AlBSbAs (space group Pm) by LAK (remark: doubtful: it includes the strain energy of another functional's geometry) → formation energy referenced to the R3m phases of B2SbAs and Al2SbAs 208.3 meV per atom
Al2NP (space group R3m), neutral Al vacancy (4-fold site), 28-atom cell by DFT-LDA → maximum atomic displacement in the host lattice 0.732 Å
2H-Ag by r²SCAN+D3(BJ) → DOS within ~0.4 eV of EF 0.262 states/eV per atom
TaLaBa2O6(010) slab (space group C2/m), 12.1 Å film by SevenNet-0 (machine-learned potential) → surface formation energy 0.90 J/m^2
4H-SiC(10-10) slab (space group P6_3mc), 10.7 Å film, hydrogen-capped by HSE06@PBE → EA 2.03 eV
PtAuSn8, (010) film, about 12 Å thick (on the ordered crystal's own axes) by r²SCAN+rVV10+SOC → E_vac − EF 4.23 eV
Sn2CuAu, (10-10) thin film, about 7 Å thick by RPBE+D3 → E_vac − EF 4.07 eV
Zn3MgS3Se (space group Pm) by r2SCAN meta-GGA → volumetric mass density 3.900 g/cm^3, ⟨dNN⟩ 2.366 Å, lattice parameter a 5.529 Å, b-axis lattice constant 3.903 Å, lattice constant c 7.805 Å, lattice parameter β (conventional cell) 90.07 degrees
Zr2N (space group P42/mnm), (100) surface, 10.7 Å film by r2SCAN meta-GGA → surface formation energy 2.53 J/m^2
BiGa, (110) thin film, about 11 Å thick by DFT (PBEsol) → lattice parameter a 4.478 Å, b-axis lattice constant 6.334 Å, ⟨dNN⟩ 2.728 Å, vertical height h between the lowest and highest atoms 9.470 Å
ordered Mg0.5Zn0.5O (space group P3m1), Al on the Zn site (site 1 of 2), 1 in 8 by MACE-MPA-0 (machine-learned potential) → ΔE_sub -2.69 eV
Si2Ge3C3 (space group R3m) by SCAN → enthalpy of formation 0.47 eV per atom
rutile-type IrO2, neutral O-site vacancy, 24-atom cell, Ir-rich by PET-OMat-S (machine-learned potential) → formation energy 2.24 eV
AlInCdO4 (space group Imma) by SevenNet-0 (machine-learned potential) → enthalpy of formation -1.94 eV per atom
NbS2 (space group P6_3/mmc), neutral Nb-site vacancy, 24-atom cell, Nb-rich by PET-OMat-S (machine-learned potential) (remark: doubtful: it includes the strain energy of another functional's geometry) → formation energy 5.71 eV
InTe (space group R3m) by PBE+D3 (remark: doubtful: it includes the strain energy of another functional's geometry) → enthalpy of formation -0.33 eV per atom [expt.: InTe (I4/mcm): formation enthalpy -17.2 kcal/mol (298 K)]
ordered Si0.5Sn0.5(010) slab (space group Cm), 4.2 Å film, hydrogen-capped by AM05 (remark: doubtful: it includes the strain energy of another functional's geometry) → excess energy per unit surface area vs. the bulk and free H2 molecules 0.175 J/m^2
Li2Sr2CTe (space group Pmn21), (100) surface, 8.2 Å film by DFT-LDA → ionization potential 2.71 eV
Co2Zr (space group Fd-3m), neutral N interstitial, 24-atom cell by DFT (PBEsol) → maximum atomic displacement in the host lattice 0.468 Å
GeAsSe (space group Pnna) by DFT-LDA (remark: doubtful: it includes the strain energy of another functional's geometry) → enthalpy of formation -0.12 eV per atom
Pb2SnLa (space group P4/mmm) by rev-vdW-DF2 → transverse elastic wave velocity in the polycrystal 1.468 km s⁻¹, Debye temperature ΘD from the average sound velocity 156.4 K
Co3YB2 (space group P6/mmm), neutral Y-site vacancy, 36-atom cell, from the pure elements by AM05 (remark: doubtful: it includes the strain energy of another functional's geometry) → formation energy 4.66 eV
Y2AlSi2 (space group Immm), (100) surface, 6.1 Å film by PET-MAD-S 1.6 (machine-learned potential) → surface formation energy 1.48 J/m^2
6H-ZnS by HSE06@PBE → calculated energy band gap 3.44 eV [expt.: band gap 3.84 eV (6H)]